At the HSE06 level, Ru₂Pt₃(101̄1) in R3̄m, no. 166 (film thickness 9.4 Å) (remark: doubtful: it includes the strain energy of another functional's geometry) shows a surface energy per unit area of 2.49 J m⁻².